Calculated properties

Gd2US5 (space group Pnma); r2SCAN; electron effective mass me* along the b direction 0.89 m₀; electron effective mass along the a axis 1.1 m₀; me*[001] 1.5 m₀
K3HgMn2Cl9 (space group P-3m1); r2SCAN+U+rVV10; in-plane (ab) electron effective mass 0.36 m₀; me*[001] 0.49 m₀
Rb2Mg(SO4)2·6H2O (space group P21/c); r2SCAN; electron m* at 3° relative to the c axis 0.51 m₀; electron effective mass at 3° from the normal to the bc plane 0.52 m₀; electron effective mass me* along the b direction 0.54 m₀
HoMoO4F (space group P2_1/c); r2SCAN; electron effective mass along the a axis 2.5 m₀; me* (⊥ ab) 3.1 m₀; electron effective mass me* along the b direction 20 m₀